tetragonal Ir4Mo5Ni (P4/mmm, #123) by r2SCAN => reflectivity for light of wavelength 450 nm 64 %, reflectivity for light of wavelength 550 nm 61 %, reflectivity for light of wavelength 633 nm 64 %, reflectivity for light of wavelength 650 nm 65 %
tetragonal NiPdSi2Sr (I-4m2, #119) by r2SCAN => interband imaginary permittivity ε″ at 3 eV 9.9, interband imaginary permittivity ε″ at 5 eV 6.5
C9H7NaO7 (P-1) by r²SCAN+rVV10 => energy separation between the two highest valence bands 0.10 eV
cubic AgAl12Y4 (Im-3m, #229) by r2SCAN (remark: metallic, and in good metals electrons carry most of the heat) => K/μ 1.44, vl 6.27 km/s, shear wave velocity 3.76 km/s, mean sound speed 4.16 km/s, TD 463 K, theoretical minimum κL 1.1 W/(m·K)
VCr5Mn6 (Cmmm) by r2SCAN => number of electrons in occupied 3d states per V atom 4.0, occupied V 3d band centre relative to EF -2.04 eV, number of electrons in occupied 3d states per Cr atom 5.1, occupied Cr 3d band centre relative to EF -2.78 eV, number of electrons in occupied 3d states per Mn atom 5.6, occupied Mn 3d band centre relative to EF -3.50 eV
Pd12In3Al (P4/mmm) by r2SCAN => principal EFG component Vzz at the Al site -0.21 ×10²¹ V/m², Al-site field-gradient asymmetry parameter 0.00, size of the Al NMR quadrupolar coupling CQ 0.731 MHz, highest Al NQR frequency 0.219 MHz
orthorhombic Ag5La2Mg5 (Pmmm, #47) by r2SCAN => La 5d PDOS at EF (states/eV/La atom) 1.70, La 4f PDOS at EF (states/eV/La atom) 0.14, Ag 4d PDOS at EF (states/eV/Ag atom) 0.040
orthorhombic Ge2STe2 (Cmc2_1, #36) by HSE06 => computed band gap in the presence of spin-orbit coupling 0.00 eV
tetragonal SbSc5Si2 (I4/mcm, #140) by r2SCAN => Sc 3d PDOS at EF (states/eV/Sc atom) 0.97, Si 3p PDOS at EF (states/eV/Si atom) 0.15, Sb 5s PDOS at EF (states/eV/Sb atom) 0.009, Sb 5p PDOS at EF (states/eV/Sb atom) 0.053
triclinic AuCl6K2Sb (P1, #1) by r²SCAN+rVV10 => CBM effective mass 1.30 m0
orthorhombic Cs2FeO4 (Pnma, #62) by r²SCAN+U => site-projected magnetic moment of Fe 1.43 μ_B
cubic GaRu2Sn (Fm-3m, #225) by r2SCAN => interband imaginary permittivity ε″ at 0.5 eV 16, interband imaginary permittivity ε″ at 0.75 eV 4.9, interband imaginary permittivity ε″ at 1 eV 2.5, interband imaginary permittivity ε″ at 1.25 eV 2.5, interband imaginary permittivity ε″ at 1.5 eV 4.0, interband imaginary permittivity ε″ at 2 eV 12